{"compound": "a-Ga2O3", "system": "Ga atom (bonded to 5 O; 3.66 Å from the defect) at an O vacancy (charge 0; the missing O was bonded to 3 Ga; nearest metals Ga at 1.4 Å, Ga at 1.7 Å, Ga at 2.3 Å, Ga at 3.0 Å and Ga at 3.6 Å)", "method": "HSE06 on r2SCAN geometries", "remark": "such values missed their lab check; a learned potential made the glass", "⁷¹Ga quadrupolar coupling constant C_Q [MHz]": 20.5}
{"compound": "amorphous Ga-Zn mixed oxide with a molar Ga-to-Zn ratio of 2:1", "system": "Ga atom (bonded to 4 O; 3.96 Å from the defect) at interstitial H (charge -1; as H on metal; nearest metals Ga at 1.6 Å, Zn at 1.9 Å, Ga at 3.0 Å, Ga at 3.3 Å and Ga at 3.6 Å)", "method": "r2SCAN", "remark": "such values missed their lab check; a learned potential made the glass; usually not the lowest form at this charge; includes a lasting rearrangement of the glass", "⁷¹Ga quadrupolar coupling constant C_Q [MHz]": 11.7, "electric field gradient asymmetry parameter": 0.63}
{"compound": "amorphous In-Ga oxide (In:Ga = 1:5)", "system": "Ga atom (bonded to 4 O at 1.81 to 1.92 Å), defect-free, quenched sample 3", "method": "HSE06 on r2SCAN geometries", "remark": "such values missed their lab check; a learned potential made the glass", "⁷¹Ga quadrupolar coupling constant C_Q [MHz]": -19.3}
{"compound": "amorphous In-Ga oxide (In:Ga = 1:2)", "system": "Ga atom (bonded to 4 O; 3.90 Å from the defect) at interstitial H (charge +1; as a hydroxyl; nearest metals Ga at 2.4 Å, In at 2.6 Å, Ga at 3.1 Å, Ga at 3.2 Å and In at 3.2 Å)", "method": "HSE06 on r2SCAN geometries", "remark": "such values missed their lab check; a learned potential made the glass; includes a lasting rearrangement of the glass", "⁷¹Ga quadrupolar coupling constant C_Q [MHz]": -17.5}
{"compound": "amorphous In-Ga-Zn oxide (In:Ga:Zn = 1:4:1)", "system": "Ga atom (bonded to 4 O at 1.81 to 1.87 Å), defect-free, quenched sample 4", "method": "r2SCAN", "remark": "such values missed their lab check; a learned potential made the glass; the sign means little, as η is near 1", "⁷¹Ga quadrupolar coupling constant C_Q [MHz]": -13.5, "electric field gradient asymmetry parameter": 0.95}
{"compound": "amorphous Ga-Zn mixed oxide with a molar Ga-to-Zn ratio of 5:1", "system": "Ga atom (bonded to 5 O; 3.68 Å from the defect) at an O vacancy holding one H (charge +1; as H on metal; the missing O was bonded to 3 Ga and 1 Zn; nearest metals Ga at 1.7 Å, Ga at 2.1 Å, Ga at 2.3 Å, Zn at 2.8 Å and Ga at 3.5 Å)", "method": "HSE06 on r2SCAN geometries", "remark": "such values missed their lab check; a learned potential made the glass", "⁷¹Ga quadrupolar coupling constant C_Q [MHz]": 14.3}
{"compound": "amorphous indium gallium zinc oxide with an atomic ratio of In:Ga:Zn = 1:2:1", "system": "Ga atom (with a share of the trapped electrons; neighbours O at 1.96, 1.98 and 2.01 Å; H at 1.76 Å; nearest metal Ga at 2.43 Å; 1.36 Å from the defect) at an O vacancy holding one H (charge -1; as H on metal; the missing O was bonded to 2 Ga and 1 Zn; nearest metals Ga at 1.4 Å, Ga at 2.1 Å, Zn at 2.6 Å, Ga at 2.9 Å and Ga at 3.1 Å)", "method": "r2SCAN", "remark": "such values missed their lab check; a learned potential made the glass; it may ionize in a larger cell; metals trap two of the electrons, and in HSE06 such forms are almost never as stable as charge +1", "⁷¹Ga quadrupolar coupling constant C_Q [MHz]": 14.3, "electric field gradient asymmetry parameter": 0.58}
{"compound": "a-InGaZnO4 obtained at a quenching rate of 270 K ps⁻¹", "system": "Ga atom (bonded to 4 O; 3.42 Å from the defect) at an O vacancy with one H 2.1 Å away (charge -1; as H on metal; the missing O was bonded to 1 Ga and 3 Zn; the metals nearest to the vacant site are Ga at 1.7 Å, Zn at 1.8 Å, Zn at 2.0 Å, Zn at 2.6 Å and Zn at 2.7 Å)", "method": "HSE06 on r2SCAN geometries", "remark": "such values missed their lab check; a learned potential made the glass; it may ionize in a larger cell; metals trap two of the electrons, and in HSE06 such forms are almost never as stable as charge +1; includes a lasting rearrangement of the glass", "⁷¹Ga quadrupolar coupling constant C_Q [MHz]": 21.0}
{"compound": "amorphous indium gallium zinc oxide with an atomic ratio of In:Ga:Zn = 3:1:1", "system": "Ga atom (with a share of the trapped electrons; neighbours O at 1.88, 1.90 and 1.96 Å; nearest metal In at 2.71 Å; 1.75 Å from the defect) at an O vacancy with one H 2.7 Å away (charge -1; as H on metal; the missing O was bonded to 2 In and 1 Ga; the metals nearest to the vacant site are In at 1.5 Å, Ga at 1.7 Å, In at 2.9 Å, Zn at 3.2 Å and In at 3.3 Å)", "method": "LAK on r2SCAN geometries", "remark": "such values missed their lab check; a learned potential made the glass; metals trap two of the electrons, and in HSE06 such forms are almost never as stable as charge +1; includes a lasting rearrangement of the glass", "⁷¹Ga quadrupolar coupling constant C_Q [MHz]": -11.1, "electric field gradient asymmetry parameter": 0.23}
{"compound": "amorphous In-Ga mixed oxide with a molar In-to-Ga ratio of 1:1", "system": "Ga atom (bonded to 4 O; 3.64 Å from the defect) at an O vacancy holding one H (charge +1; as H on metal; the missing O was bonded to 2 In and 1 Ga; nearest metals Ga at 1.7 Å, In at 2.2 Å, In at 2.3 Å, In at 3.6 Å and In at 3.7 Å)", "method": "r2SCAN", "remark": "such values missed their lab check; a learned potential made the glass; the sign means little, as η is near 1", "⁷¹Ga quadrupolar coupling constant C_Q [MHz]": -19.0, "electric field gradient asymmetry parameter": 0.95}
{"compound": "amorphous Ga-Zn mixed oxide with a molar Ga-to-Zn ratio of 1:1", "system": "Ga atom (bonded to 4 O; 3.75 Å from the defect) at an O vacancy holding one H (charge -1; as H on metal; the missing O was bonded to 2 Ga and 1 Zn; nearest metals Ga at 1.8 Å, Ga at 1.8 Å, Zn at 2.4 Å, Zn at 3.0 Å and Zn at 3.3 Å)", "method": "HSE06 on r2SCAN geometries", "remark": "such values missed their lab check; a learned potential made the glass; metals trap two of the electrons; the sign means little, as η is near 1", "⁷¹Ga quadrupolar coupling constant C_Q [MHz]": -15.2}
{"compound": "amorphous In-Ga-Zn oxide (In:Ga:Zn = 2:3:1)", "system": "Ga atom (bonded to 4 O at 1.84 to 1.91 Å), defect-free, quenched sample 7", "method": "r2SCAN", "remark": "such values missed their lab check; a learned potential made the glass; the sign means little, as η is near 1", "⁷¹Ga quadrupolar coupling constant C_Q [MHz]": -17.9, "electric field gradient asymmetry parameter": 0.90}
{"compound": "amorphous indium gallium zinc oxide with an atomic ratio of In:Ga:Zn = 3:2:1", "system": "Ga atom (bonded to 5 O; to 4 O without the defect; 3.93 Å from the defect) at an O vacancy (charge 0; the missing O was bonded to 3 In and 1 Ga; nearest metals In at 1.9 Å, In at 2.1 Å, In at 2.4 Å, Ga at 2.4 Å and Ga at 3.7 Å)", "method": "r2SCAN", "remark": "such values missed their lab check; a learned potential made the glass; it may ionize in a larger cell", "⁷¹Ga quadrupolar coupling constant C_Q [MHz]": -8.0, "electric field gradient asymmetry parameter": 0.35}
{"compound": "amorphous In-Ga oxide (In:Ga = 2:1)", "system": "Ga atom (bonded to 4 O at 1.84 to 1.87 Å), defect-free, quenched sample 8", "method": "HSE06 on r2SCAN geometries", "remark": "such values missed their lab check; a learned potential made the glass", "⁷¹Ga quadrupolar coupling constant C_Q [MHz]": -2.8}